Simulation summary

Calculations on an In atom (neighbours O at 2.14, 2.16, 2.19, 2.22, 2.23 and 2.36 Å; nearest metal Ga at 3.00 Å; 4.99 Å from the defect) at an O vacancy (charge +1; the missing O was bonded to 1 In and 2 Zn; nearest metals Zn at 2.1 Å, Zn at 2.2 Å, In at 2.2 Å, Zn at 3.5 Å and In at 5.0 Å) in low-density amorphous structure of InGaZnO4 at 5.24 grams per cubic centimetre with r²SCAN (remark: not checked against measurements; a learned potential made the glass; this method's Ga and In couplings were 30 to 70% too small in two measured radicals; the isotropic part lacks core polarization; this form is never the stable one in HSE06) yield an isotropic ¹¹⁵In hyperfine coupling of 312 MHz, a principal ¹¹⁵In hyperfine value (smallest in size) of 307 MHz, a principal ¹¹⁵In hyperfine value (middle in size) of 308 MHz and a principal ¹¹⁵In hyperfine value (largest in size) of 320 MHz.